Calculated properties

r²SCAN run on RbBC in P6_3/mmc, No. 194 finished: formation energy = 0.35 eV/atom
TASK run on zinc-blende InSb in F-43m, at 2 GPa finished: calculated smallest direct gap = 0.637 eV [lab value: InSb (F-43m) at ambient pressure: band gap = 0.17 eV (298 K)]